First-principles data

ilmenite nickel(II) titanate, potassium on the titanium site, 1-in-8 replacement
functional: RS-DDH
remark: not the ground state; doubtful
computed largest gap near E_F: 1.405 eV

Ta₂Ni₃Al(101̄0) slab (P6₃/mmc), film thickness 4.2 Å
functional: r2SCAN
average nearest-neighbor distance ⟨d_NN⟩: 2.420 Å
slab thickness between the outermost nuclei: 2.859 Å
shortest interatomic distance d_min: 2.331 Å

monoclinic tungsten trioxide (P2₁/c), Ge-for-W substitution (Ge(W)) (site 2 of 2), 1 out of 8
functional: r2SCAN
total spin magnetic moment of the cell: 2 Bohr magnetons
maximum local spin moment: 0.715 Bohr magnetons

Cr₂Fe₅(001) slab (I4/mmm), film thickness 9.6 Å
functional: v2-sregTM
vacuum work function: 4.0 eV

SrMg5Te5Se (Cm)
functional: evGW0@r²SCAN
computed energy gap: 2.1 eV

Fe₂TlS₂(100) slab (I4/mmm), film thickness 7.3 Å
functional: BEEF-vdW
remark: doubtful: it includes the strain energy of another functional's geometry
surface energy γ: 0.8 J m⁻²

Cu₁₁In₉ (P2/m), Pb-for-In substitution (Pb(In)) (site 1 of 5), 1 out of 18
functional: r²SCAN+SOC
remark: doubtful: it includes the strain energy of another functional's geometry
ΔE_sub: 0.9 eV

Hf5In (P4/mmm), (110) surface, 8.8 Å film
functional: rev-vdW-DF2
remark: doubtful: it includes the strain energy of another functional's geometry
surface energy γ: 1.8 J m⁻²